Calculated properties

When the (100) surface of In3Al2P4As (space group C2) (13.6 Å film) is calculated with r²SCAN, the ionization energy is 4.7 eV.
We ran GGA-PBEsol on the (11-20) surface of SrSn2Te3 (space group P-3m1) (6.8 Å film) and found that its ionization energy is 3.9 eV.